1. cubic NbZnF6 (space group Fm-3m), -1.5% (001) biaxial strain: rSCAN (remark: doubtful: the average over energy may be far from the value at the Fermi level itself, and can even change the other way) DOS within ~0.2 eV of E_F 1.842 states/eV per atom
2. hexagonal SnPdSc (space group P-62m), ε_[0001] = +1%, uniaxial: LAK DOS within ~0.2 eV of E_F 0.301 states/eV per atom
3. NbWMo (space group C2/m), at 16 GPa: DFT (LDA) DOS within ~0.2 eV of E_F 0.469 states/eV per atom
4. trigonal SnGeTe3 (space group P-31m), -1% (0001) biaxial strain: optB88-vdW DOS within ~0.2 eV of E_F 0.424 states/eV per atom, E_strained − E_unstrained 1.341 meV per atom, direction-averaged in-plane stress σ_ip (positive for tension) -0.661 GPa